First-principles data

Within r2SCAN, the Ir-In-Ga compound Ir3InGa2 (space group #123) is found to have a PDOS(EF) of iridium 5d orbitals per eV per atom of Ir of 0.39, a PDOS(EF) of indium 5s orbitals per eV per atom of In of 0.025, a PDOS(EF) of indium 5p orbitals per eV per atom of In of 0.11, a PDOS(EF) of gallium 4s orbitals per eV per atom of Ga of 0.025 and a PDOS(EF) of gallium 4p orbitals per eV per atom of Ga of 0.090.
YRh2Si (yttrium rhodium silicide) (space group #194) was studied in r2SCAN, where its PDOS(EF) of yttrium 4d orbitals per eV per atom of Y equals 0.29, its PDOS(EF) of rhodium 4d orbitals per eV per atom of Rh equals 0.28 and its PDOS(EF) of silicon 3p orbitals per eV per atom of Si equals 0.30.
Cu2GeTe4 (space group #121) was studied in r2SCAN+rVV10, where its PDOS(EF) of copper 3d orbitals per eV per atom of Cu equals 0.33, its PDOS(EF) of germanium 4s orbitals per eV per atom of Ge equals 0.023, its PDOS(EF) of germanium 4p orbitals per eV per atom of Ge equals 0.080, its PDOS(EF) of tellurium 5s orbitals per eV per atom of Te equals 0.009 and its PDOS(EF) of tellurium 5p orbitals per eV per atom of Te equals 0.75.
Rh5SnB2 (rhodium tin boride) (space group #71) was studied in r2SCAN, where its PDOS(EF) of rhodium 4d orbitals per eV per atom of Rh equals 0.67, its PDOS(EF) of tin 5s orbitals per eV per atom of Sn equals 0.084, its PDOS(EF) of tin 5p orbitals per eV per atom of Sn equals 0.23 and its PDOS(EF) of boron 2p orbitals per eV per atom of B equals 0.13.
Within r2SCAN+rVV10, Ba2CuAs2 (barium copper arsenide) (space group #12) is found to have a PDOS(EF) of barium 5d orbitals per eV per atom of Ba of 0.015, a PDOS(EF) of copper 3d orbitals per eV per atom of Cu of 0.005, a PDOS(EF) of arsenic 4s orbitals per eV per atom of As of 0.00 and a PDOS(EF) of arsenic 4p orbitals per eV per atom of As of 0.011.
Within r2SCAN, Ca3Rh7Ga2 (space group R-3m) is found to have a PDOS(EF) of calcium 3d orbitals per eV per atom of Ca of 0.087, a PDOS(EF) of rhodium 4d orbitals per eV per atom of Rh of 0.51, a PDOS(EF) of gallium 4s orbitals per eV per atom of Ga of 0.028 and a PDOS(EF) of gallium 4p orbitals per eV per atom of Ga of 0.13.
Within r2SCAN, Cu3Mn3Te8 (copper manganese telluride) (space group #166) is found to have a PDOS(EF) of copper 3d orbitals per eV per atom of Cu of 0.33, a PDOS(EF) of manganese 3d orbitals per eV per atom of Mn of 0.33, a PDOS(EF) of tellurium 5s orbitals per eV per atom of Te of 0.017 and a PDOS(EF) of tellurium 5p orbitals per eV per atom of Te of 0.69.
the Ti-Nb-Zn compound Ti2NbZn3 (space group #123) was studied in r2SCAN, where its PDOS(EF) of titanium 3d orbitals per eV per atom of Ti equals 0.82, its PDOS(EF) of niobium 4d orbitals per eV per atom of Nb equals 0.75 and its PDOS(EF) of zinc 3d orbitals per eV per atom of Zn equals 0.015.
Within r2SCAN+U, BaMn4O8 (barium manganese oxide) (space group #87) is found to have a PDOS(EF) of barium 5d orbitals per eV per atom of Ba of 0.022, a PDOS(EF) of manganese 3d orbitals per eV per atom of Mn of 0.26 and a PDOS(EF) of oxygen 2p orbitals per eV per atom of O of 0.13.
Ti2SbP (space group #160) was studied in r2SCAN, where its PDOS(EF) of titanium 3d orbitals per eV per atom of Ti equals 0.34, its PDOS(EF) of antimony 5s orbitals per eV per atom of Sb equals 0.001, its PDOS(EF) of antimony 5p orbitals per eV per atom of Sb equals 0.021 and its PDOS(EF) of phosphorus 3p orbitals per eV per atom of P equals 0.008.
Within r2SCAN, HfZrGe (hafnium zirconium germanide) (space group #139) is found to have a PDOS(EF) of hafnium 5d orbitals per eV per atom of Hf of 0.78, a PDOS(EF) of zirconium 4d orbitals per eV per atom of Zr of 0.74, a PDOS(EF) of germanium 4s orbitals per eV per atom of Ge of 0.009 and a PDOS(EF) of germanium 4p orbitals per eV per atom of Ge of 0.16.
Within r2SCAN+rVV10, Ba2SrPt4Sb3 (space group P-4m2) is found to have a PDOS(EF) of barium 5d orbitals per eV per atom of Ba of 0.42, a PDOS(EF) of strontium 4d orbitals per eV per atom of Sr of 0.23, a PDOS(EF) of platinum 5d orbitals per eV per atom of Pt of 0.30, a PDOS(EF) of antimony 5s orbitals per eV per atom of Sb of 0.044 and a PDOS(EF) of antimony 5p orbitals per eV per atom of Sb of 0.41.
Sr2Au3Ge5 (strontium gold germanide) (space group #72) was studied in r2SCAN, where its PDOS(EF) of strontium 4d orbitals per eV per atom of Sr equals 0.21, its PDOS(EF) of gold 5d orbitals per eV per atom of Au equals 0.10, its PDOS(EF) of germanium 4s orbitals per eV per atom of Ge equals 0.052 and its PDOS(EF) of germanium 4p orbitals per eV per atom of Ge equals 0.34.
Within r2SCAN, HfNiAs (space group Pnma) is found to have a PDOS(EF) of hafnium 5d orbitals per eV per atom of Hf of 0.69, a PDOS(EF) of nickel 3d orbitals per eV per atom of Ni of 0.43, a PDOS(EF) of arsenic 4s orbitals per eV per atom of As of 0.009 and a PDOS(EF) of arsenic 4p orbitals per eV per atom of As of 0.094.
the Pr-Ni compound Pr7Ni3 (space group #186) was studied in r2SCAN, where its PDOS(EF) of praseodymium 5d orbitals per eV per atom of Pr equals 1.12 and its PDOS(EF) of nickel 3d orbitals per eV per atom of Ni equals 0.31.
Within r2SCAN, the Ti-Rh-Zn compound Ti2Rh3Zn2 (space group #12) is found to have a PDOS(EF) of titanium 3d orbitals per eV per atom of Ti of 0.52, a PDOS(EF) of rhodium 4d orbitals per eV per atom of Rh of 0.25 and a PDOS(EF) of zinc 3d orbitals per eV per atom of Zn of 0.008.
Mo3IrB3 (molybdenum iridium boride) (space group #63) was studied in r2SCAN, where its PDOS(EF) of molybdenum 4d orbitals per eV per atom of Mo equals 0.85, its PDOS(EF) of iridium 5d orbitals per eV per atom of Ir equals 0.63 and its PDOS(EF) of boron 2p orbitals per eV per atom of B equals 0.094.
Within r2SCAN, the Ba-Ca compound Ba13Ca2 (space group #2) is found to have a PDOS(EF) of barium 5d orbitals per eV per atom of Ba of 0.83 and a PDOS(EF) of calcium 3d orbitals per eV per atom of Ca of 0.43.
Y5ZnSe4 (yttrium zinc selenide) (space group #87) was studied in r2SCAN, where its PDOS(EF) of yttrium 4d orbitals per eV per atom of Y equals 0.45, its PDOS(EF) of zinc 3d orbitals per eV per atom of Zn equals 0.011 and its PDOS(EF) of selenium 4p orbitals per eV per atom of Se equals 0.064.
La2TiRh3P4 (lanthanum titanium rhodium phosphide) (space group #115) was studied in r2SCAN, where its PDOS(EF) of lanthanum 5d orbitals per eV per atom of La equals 0.17, its PDOS(EF) of lanthanum 4f orbitals per eV per atom of La equals 0.035, its PDOS(EF) of titanium 3d orbitals per eV per atom of Ti equals 0.43, its PDOS(EF) of rhodium 4d orbitals per eV per atom of Rh equals 0.20 and its PDOS(EF) of phosphorus 3p orbitals per eV per atom of P equals 0.10.
Within r2SCAN, the Ca-Rh-Sn compound CaRh6Sn6 (space group #71) is found to have a PDOS(EF) of calcium 3d orbitals per eV per atom of Ca of 0.16, a PDOS(EF) of rhodium 4d orbitals per eV per atom of Rh of 0.30, a PDOS(EF) of tin 5s orbitals per eV per atom of Sn of 0.019 and a PDOS(EF) of tin 5p orbitals per eV per atom of Sn of 0.23.
Within r2SCAN+rVV10, Cs2RbAg2Br7 (cesium rubidium silver bromide) (space group #139) is found to have a PDOS(EF) of silver 4d orbitals per eV per atom of Ag of 0.29 and a PDOS(EF) of bromine 4p orbitals per eV per atom of Br of 0.22.
Within r2SCAN+rVV10, Zr2TaTe6 (space group C2/m) is found to have a PDOS(EF) of zirconium 4d orbitals per eV per atom of Zr of 0.61, a PDOS(EF) of tantalum 5d orbitals per eV per atom of Ta of 1.08, a PDOS(EF) of tellurium 5s orbitals per eV per atom of Te of 0.008 and a PDOS(EF) of tellurium 5p orbitals per eV per atom of Te of 0.18.
Within r2SCAN, Pd5Cu2Ag (space group I4/mmm) is found to have a PDOS(EF) of palladium 4d orbitals per eV per atom of Pd of 0.78, a PDOS(EF) of copper 3d orbitals per eV per atom of Cu of 0.13 and a PDOS(EF) of silver 4d orbitals per eV per atom of Ag of 0.065.